First-principles data

amorphous Ta2O5 with 4.7 OH per nm², H2 adsorbed on a full inhibitor layer of (dimethylamino)trimethylsilane (bound by SiMe3(NMe2) + H* → SiC3H9* + C2H7N; 3.9 per nm²), 1.27 nm² cell; ωB97M-V//r2SCAN+rVV10 (remark: r2SCAN+rVV10 missed its lab check on layers' densities and losses; one patch of a glass that a learned potential made; the slab has a lower form); molecular adsorption energy (negative if bound): -0.09 eV
aqueous cleavage of the Si-O bond of Si(OH)-O at a bridgehead of the cage Si(OSiH2O)3SiH (a cluster model of SiO2) by HF, 3 further explicit waters, etchant at 1 mol/L, associative path; r2SCAN-D4/SMD//B3LYP-D4 (remark: this method missed its lab check); ΔG(separated reactants → reactant complex) at 25 °C: 23.4 kJ mol⁻¹; G(TS1) − G(separated reactants) for Si–F bond formation with H transfer at 25 °C: 54.3 kJ mol⁻¹; G(adduct intermediate) − G(separated reactants) at 25 °C: 42.4 kJ mol⁻¹; relative Gibbs energy of the post-reaction complex (25 °C, separated reactants as zero): -4.2 kJ mol⁻¹
Al(CH<sub>3</sub>)F(ads) → Al(CH<sub>3</sub>)(ads) + F(ads) on IrAl(110) with mixed Al/Ir termination; harmonic transition-state theory on RPBE//rev-vdW-DF2; log10 of the forward rate constant in s⁻¹ at 200 °C: 4.7; log10 of the forward rate constant in s⁻¹ at 300 °C: 6.2; log10 of the forward rate constant in s⁻¹ at 400 °C: 7.3; base-10 logarithm of the per-site reverse rate constant in s⁻¹ at 300 °C and unit coverages: 11.4
gaseous WClBr4⁻, triplet, anion of: tetrabromochlorotungsten; PBE0-D3(BJ)//ωB97X-D3(BJ) (remark: the singlet is spin-contaminated, so the true gap is probably about twice this); electronic energy of the singlet state with respect to the triplet state: 0.34 eV
gas-phase protolysis MoH2Cp2 + HI → MoH2CpI + CpH; PBE0-D3(BJ)//ωB97X-D3(BJ) (remark: the same calculation in ωB97M-V missed its lab check on activation energies; the saddle lies below the separated products); ΔH‡(298 K) relative to separated reactants on the singlet surface: 72.6 kJ mol⁻¹
SiCl<sub>3</sub>F* dissociation to SiCl<sub>3</sub>* + F* over the Ru/Si-terminated CsCl-type RuSi(110) slab; harmonic transition-state theory on RPBE//rev-vdW-DF2 (remark: the path may rise further; only an estimate, as no saddle converged; the reactant is unbound in this method, so this means little); log10 of the forward rate constant in s⁻¹ at 200 °C: -1.5; log10 of the forward rate constant in s⁻¹ at 300 °C: 0.9; log10 of the forward rate constant in s⁻¹ at 400 °C: 2.6
bare α-Al2O3(0001), surface Al atom (bonded to 3 O, and to Cl of the adsorbate; 0.5 Å above the adsorbate-free surface's top heavy atom; one of 2 alike) beside the adsorbed product of the step HfCl3* → HfCl2* + Cl* (earlier: HfCl4 dissociates at its bond to Cl), coverage 0.73 per nm²; HSE06 ΔSCF on r2SCAN+rVV10 geometries (remark: its lab check passed, but had no case like this; the product may have lower forms); E<sub>B</sub>(Al 2p3/2) − E<sub>B</sub>(substrate Al 2p3/2): -0.66 eV
β-silicon nitride, defect pair of Si on the N site and a missing N atom, charge +1, C1 symmetry, atom: the defect's Si, with 1 N and 3 Si as neighbours; PBEsol at r2SCAN's lattice; Einstein wavenumber ν̃_E in the stiffest direction with the remaining atoms held fixed: 516 1/cm
H(ads) on Mo(110) predosed with Si to 14.3 atoms per nm², 1.75 nm² cell; RPBE//rev-vdW-DF2 (remark: the same calculation in rev-vdW-DF2 missed its lab check on clean surfaces; the surface itself rearranges; the clean surface's cell may differ in width); ΔΔE_ads vs. clean surface (positive = weaker binding): 0.25 eV
tetragonal (P42/nmc) ZrO<sub>2</sub>:Gd with Gd at a cation-site fraction of 6.25% and compensating V_O at an O-site fraction of 1.56%, clamped to the polar phase's (001) plane at -2% biaxial strain, in its own lowest orientation, one quasi-random Zr30Gd2O63 cell; HSE06 on r2SCAN+rVV10 geometries (remark: not checked against measurements; 4f levels left out); E<sub>HOMO</sub> − E<sub>HOMO</sub>(polar Pca2_1 film), anion-aligned: -0.08 eV; ΔE<sub>C</sub> relative to the polar Pca21 film (aligned at the anions): 0.39 eV
bare copper(111), tricarbonyl(trimethylenemethane)ruthenium adsorbed on a full inhibitor layer of 1,3-dimethylimidazol-2-ylidene (bound by IMe → C5H7N2* + ½ H2; 3.4 per nm²), less one molecule per cell,, 1.48 nm² cell, gas at 10 Pa; transition-state theory on r2SCAN+rVV10 (remark: not checked against measurements; with estimated vibrations); log10 θ<sub>eq</sub> of the intact molecule at 250 °C, neglecting reactions: -8.9
3R-MoS2 (space group R3m), F on S's site, on the 3a site with 3 Mo neighbours at a mean 2.40 Å; HSE06; nearest-neighbour distance d<sub>NN</sub> of F (neighbour: Mo), charge 0: 2.14 Å; F dopant offset from the lattice site at q = 0: 0.36 Å; nearest-neighbour distance d<sub>NN</sub> of F (neighbour: Mo), charge -1: 2.09 Å; F dopant offset from the lattice site at q = -1: 0.30 Å
antiparallel bilayer of ZrS2 on GaSe midway between AbbA BaC and AbbA CbA stacking, sites lettered from the bottom, anions in capitals, strained to a common lattice; HSE06-D3(BJ) on r2SCAN+rVV10 geometries (remark: not checked against measurements); change in electrostatic potential from the bottom vacuum to the top vacuum: -30.5 mV
a-SiCN:H with 39 at.% H (modeled as Si<sub>36</sub>N<sub>22</sub>C<sub>28</sub>H<sub>54</sub>), one Ar atom, at one cell's lowest site, centred 2.23 Å from the nearest atom of the undisturbed glass, closest contact Ar to H 2.72 Å, at rest; r2SCAN+rVV10 (remark: the glass is a bond-switching model); highest harmonic frequency of the guest (host atoms fixed): 90 1/cm; 2nd highest harmonic vibrational wavenumber of the guest in the rigid glass: 70 1/cm; 3rd highest harmonic frequency of the guest (host atoms fixed): 50 1/cm
InGaZnO<sub>4</sub> quenched into the amorphous state at 270 K ps⁻¹, O atom (bonded to 1 Ga and 2 Zn; 2.60 Å from the defect) at interstitial H (charge -1; as H on metal; nearest metals Zn at 1.6 Å, In at 1.8 Å, Ga at 2.5 Å, Zn at 3.0 Å and In at 3.2 Å); r2SCAN (remark: such values missed their lab check; a learned potential made the glass; usually not the lowest form at this charge); C_Q(¹⁷O): 4.89 MHz; quadrupole asymmetry parameter η: 0.59
gaseous ScCl3(NCMe), name: (acetonitrile)trichloroscandium; ωB97X-D3(BJ); Hirshfeld charge q(Sc): 0.51 e; Hirshfeld charge per Cl atom: -0.27 e; Hirshfeld charge on the acetonitrile ligand: 0.30 e
bare Ir(111), O atom (bonded to Mo, and to Ir of the surface) of intact adsorbed MoO2Cl2, coverage 0.98 per nm²; RPBE ΔSCF on r2SCAN+rVV10 geometries (remark: not checked against measurements; partly dissociated, with a bond stretched by over 18%; at best metastable, as a reacted form is lower); ΔE<sub>B</sub>(O 1s) relative to Mo-bonded O in MoO<sub>2</sub>Cl<sub>2</sub> gas with the surface's pre-adsorption work function added: -3.18 eV
Ru(0001)-(2×2) with 0.25 ML of O in hcp sites, F atom (bonded to Mo, and to Ru of the surface; one of 3 alike) of intact adsorbed MoF6, coverage 0.99 per nm²; RPBE ΔSCF on r2SCAN+rVV10 geometries (remark: its lab check passed, but had no case like this; partly dissociated, with a bond stretched by over 18%); F 1s core-level binding energy relative to E<sub>F</sub> (calibrated against one experimental peak): 683.40 eV
electron-induced heterolytic cleavage ZnH(NH<sub>2</sub>) → Zn(NH<sub>2</sub>)⁺ + H⁻ in the gas phase; PBE0-D3(BJ)//ωB97X-D3(BJ) (remark: not checked against measurements); thermochemical threshold E<sub>th</sub>(0 K): 10.76 eV
lone lithium atom on a free-standing one-layer 1H-WS<sub>2</sub> membrane with one missing S atom in the top face; HSE06+rVV10 on r2SCAN+rVV10 geometries (remark: not checked against measurements; the path crosses beside the opening); E<sub>b</sub>(top→bottom) through the sheet, referenced to the landing site: 5.34 eV; energy barrier for penetration through the sheet from below, measured from the landing site: 5.12 eV
amorphous In-Ga-Zn oxide (In:Ga:Zn = 2:1:1), O atom (bonded to 1 Ga and 2 Zn at 1.84 to 1.99 Å), defect-free, quenched sample 6; r2SCAN with semicore states (remark: such values missed their lab check; a learned potential made the glass); C_Q(¹⁷O): 3.98 MHz
gaseous PCl(NEtMe), name: chloro(ethylmethylamido)phosphorus; ωB97M-V//ωB97X-D3(BJ) (remark: not checked against measurements); adiabatic IP: 6.46 eV
individual Cd atom on free-standing graphene with a pore-6 defect (six atoms of one ring removed), its 6 edge atoms each decorated with a single H; RPBE on r2SCAN+rVV10 geometries (remark: the same calculation in r2SCAN+rVV10 missed its lab check); binding energy at the global-minimum site with respect to the free atom, positive if bound: -0.14 eV; transition-state energy for penetration relative to the free atom: 2.85 eV; relative energy of the deepest site (zero: adatom on pristine sheet): 0.02 eV; ΔE<sub>TS</sub> for passing through the sheet (ref. adatom on pristine sheet): 2.73 eV
antipolar orthorhombic (Pbca) HfO2 with Ce on 6.25% of the cation sites, with the dopants filling adjacent cation planes in turn, normal to the polar phase's c axis, stress-free, Hf30Ce2O64 cell; PBEsol (remark: not checked against measurements); computed energy band gap (counting any defect levels): 2.2 eV
perovskite cell of 4 SrTiO<sub>3</sub> units with co-substitution of 1 Sr by La and 1 Ti by Al, lowest arrangement found, (001) film at -1% biaxial strain, space group P2, pseudocubic axes a ≤ b; LDA (remark: not checked against measurements; for one orientation of the dopants; omits the quantum motion that keeps real SrTiO3 non-polar; includes local shifts around the defects); average polar displacement of Ti along a: 0.000 Å; mean Ti polar displacement ⟨u<sub>b</sub>⟩: 0.000 Å; mean Ti polar displacement ⟨u<sub>c</sub>⟩: 0.005 Å; ionic contribution to the polarization based on formal charges: 0.5 μC/cm²
the gas-phase reaction HfCpCl3 + Si(OH)(OSiH3)3 → HfCp(OH)Cl2 + SiCl(OSiH3)3, second reactant: a molecular model of a lone silanol; surface modeled: silica; transition-state theory with Eckart tunneling on r2SCAN-D4//ωB97X-D3(BJ) (remark: not checked against measurements; another of the model's groups binds in the highest saddle, which may lie too low); log10 k at 100 °C (high-pressure limit, k in cm³ molecule⁻¹ s⁻¹): -25.6; log10 k at 200 °C (high-pressure limit, k in cm³ molecule⁻¹ s⁻¹): -24.2; log10 k at 300 °C (high-pressure limit, k in cm³ molecule⁻¹ s⁻¹): -23.3; log10 k at 400 °C (high-pressure limit, k in cm³ molecule⁻¹ s⁻¹): -22.5
Ca-substituted wurtzite ZnO (8.33% cation-site substitution), (0001) film at +2% biaxial strain, one quasi-random Zn44Ca4O48 cell; r2SCAN+rVV10 (remark: not checked against measurements); longitudinal sound velocity v<sub>33</sub>^D: 5.93 km/s
Si (silicon), defect pair of Fe at an interstitial site and H at an interstitial site, charge +2, spin 3/2, about Cs symmetry; DD-PBE0 on HSE06 geometries; total spin-up minus spin-down population of the Fe atoms: 2.50 electrons; total spin-up minus spin-down population of the H atoms: 0.00 electrons; total spin-up minus spin-down population of the Si atoms: 0.49 electrons
Ni<sub>2</sub>Si (dinickel silicide) (space group No. 62), substitutional P on the Ni site, the 4c Ni site whose nearest neighbor is Si at 2.29 Å; r2SCAN (remark: not checked against measurements); relative formation energy of P (most stable site = 0) under extreme Ni-rich conditions, at which a native defect forms at no energy cost: 4.09 eV; relative formation energy of P (most stable site = 0) under extreme Si-rich conditions, at which a native defect forms at no energy cost: 0.74 eV; relative formation energy of P (most stable site = 0) at chemical potentials midway between the two limits: 2.42 eV
NiSi(010) (clean surface, Pnma indexing, b = shortest axis), surface Si atom (bonded to 4 Ni and Si, and to Mo of the adsorbate; 0.2 Å below the adsorbate-free surface's top heavy atom) beside reacted MoCl5 (split into Cl4Mo (on Ni and Si) and Cl (on Si)), coverage 0.89 per nm²; r2SCAN+rVV10 (remark: the thin slab distorts; the surface is metastable, as it has a lower form; other products may be lower); smallest bond length d(Si–Ni): 2.29 Å; longest Si-Ni bond distance: 2.52 Å; Si-Si bond distance: 2.42 Å; silicon–molybdenum bond distance to the adsorbate: 2.38 Å
amorphous In-Zn-O with In:Zn = 1:3, O atom (bonded to 4 Zn; 3.87 Å from the defect) at an O vacancy holding two H (charge +2; as one H on metal and a hydroxyl; the missing O was bonded to 2 In and 2 Zn; nearest metals Zn at 1.8 Å, Zn at 2.3 Å, In at 2.5 Å, In at 2.6 Å and Zn at 2.8 Å); r2SCAN (remark: such values missed their lab check; a learned potential made the glass); C_Q(¹⁷O): -1.83 MHz; quadrupole asymmetry parameter η: 0.44
NiI⁺ + I + 2e⁻ channel in electron ionization of gaseous NiI<sub>2</sub>; r2SCAN-D4//ωB97X-D3(BJ) (remark: not checked against measurements; includes a large, rough spin-orbit shift; a ground state's spin is unsure); thermochemical threshold E<sub>th</sub>(0 K): 11.13 eV